IrY$_2$Te [R-3m, no. 166] by r2SCAN+rVV10 → cell volume per atom 26.2 A^3/atom
Ga$_4$Zn$_2$Ca [C2/m, no. 12] by r2SCAN meta-GGA → cell volume per atom 18.5 A^3/atom
InPtAgO$_4$ [Imma, no. 74] by r2SCAN meta-GGA → cell volume per atom 13.5 A^3/atom
Ga$_8$IrRh$_2$ [C2/m, no. 12] by r2SCAN meta-GGA → cell volume per atom 15.7 A^3/atom